Simulation summary

[r2SCAN+rVV10] orthorhombic ZnGa2As2 (space group Pmm2): magnetic moment = 0.0 μB/atom